{"formula": "Y5SbBi4", "sg": "I4/m, tetragonal", "xc": "GGA-PBEsol", "volume [A^3/atom]": 30.0}
{"formula": "Al5AuRu4", "sg": "P4/mmm, tetragonal", "case": "(110) surface, 8.6 Å thick film", "xc": "LDA", "near-Fermi-level density of states (DOS, window half-width ≈ 0.2 eV) [states/eV per atom]": 0.651}